crystal & symmetry & case & method & surface energy [J/m²] \\
\hline
CuZnS2 & P3m1 & (11-20) face, d_slab = 7.3 Å & DFT-PBE & 0.46 \\